We ran LAK on r2SCAN geometries on an O atom (bonded to 2 In and 2 Zn at 1.95 to 2.21 Å) in amorphous InGaZnO4 with a low mass density of 5.53 g cm⁻³ (defect-free, quenched sample 6) (remark: such values missed their lab check; a learned potential made the glass) and found that its ¹⁷O NMR quadrupolar coupling parameter C_Q is 1.68 MHz.